Calculated properties

C2H5AgN2O5 in P21 was studied in r2SCAN+rVV10 shifted to the HSE06 gap, where its direct-transition absorption onset at α = 1 × 10⁴ cm⁻¹ equals 4.53 eV, its computed E_onset − E_g equals 0.39 eV, its direct-transition absorption onset at α = 10 × 10⁴ cm⁻¹ equals 5.40 eV, its optical absorption coefficient for vertical transitions at a wavelength of 589 nm equals 0.00 per μm and its photovoltaic efficiency limit of a 0.5 μm film from direct optical transitions equals 0.0 %.